DFT results

| Crystal | System | Theory | Remark | Result |
|---|---|---|---|---|
| Si(110) with adsorbed H covering the rest of the surface | band of the antisymmetric stretch of H bonded to two Si (one mode per cell) at the reacting site after the step SiH3* → SiH* + H2(g) (at two bonded surface atoms (Ge-SiH3 and Ge-H)), simulation cell of 1.3 nm² | GGA-PBEsol | not checked against measurements; the product may have lower forms | IR band intensity per simulation cell (electric field along the surface normal) 52 km/mol |
| β-Si<sub>3</sub>N<sub>4</sub>(0001) with 6.0 NH<sub>2</sub>/nm² and 6.0 NH/nm² | band of the bend of NH bonded to two Si (the highest in wavenumber of 4 such; one mode per cell) at the reacting site before the step N-HfCl3* + NH3 → N-HfCl2(NH2)* + HCl (earlier: HfCl4 binds at N-H and loses Cl as HCl), simulation cell of 1.5 nm² | rev-vdW-DF2 | not checked against measurements | IR band intensity per simulation cell (electric field along the surface normal) 7.0 km/mol |
| a-SiO<sub>2</sub> terminated by OH at an areal density of 4.1 nm⁻² | band of the wag of CH2 bonded to C and N (mixed with the umbrella of CH3 bonded to C; 3 modes per cell) at the reacting site after the step O-H* + Hf(NEtMe)4 → O-Hf(NEtMe)3* + HNEtMe, simulation cell of 1.5 nm² | r2SCAN+rVV10 | not checked against measurements; one small patch, and a learned potential made the glass; the product may have lower forms | IR band intensity per simulation cell (electric field along the surface normal) 9.8 km/mol |
| Ge(100)-(2×1) surface made up of H–Ge–Ge–OH dimers with all OH groups on one side of the row | band of the antisymmetric deformation of CH3 bonded to N (12 modes per cell) at the reacting site after the step O-H* + Hf(NMe2)4 → O-Hf(NMe2)3* + HNMe2, simulation cell of 1.3 nm² | GGA-PBEsol | not checked against measurements; the product may have lower forms; rough, from few k-points | per-cell infrared absorption intensity summed over x and y in the surface plane 91 km/mol |
| hydroxyl-covered (0001) face of alpha-Al<sub>2</sub>O<sub>3</sub> with 15.3 bridged OH groups/nm² | band of the bend of OH bonded to two Al (the 2nd highest in wavenumber of 4 such; 2 modes per cell) at the reacting site before the step O-H* + O-MoF5* → (O)2MoF4* + HF (earlier: MoF6 binds at O-H and loses F as HF), simulation cell of 1.4 nm² | rev-vdW-DF2 | not checked against measurements | IR band intensity per simulation cell (electric field along the surface normal) 130 km/mol |
| hydroxylated monoclinic HfO2(-111), with 2.3 terminal OH and 2.3 bridging OH per nm² | band of the bend of OH bonded to Hf (the higher in wavenumber of 2 such; one mode per cell) at the reacting site after the step O-H* + HfI4 → O-HfI3* + HI, 1.3 nm² cell | GGA-PBEsol | not checked against measurements; the product may have lower forms | IR band intensity per simulation cell (electric field along the surface normal) 1.1 km/mol |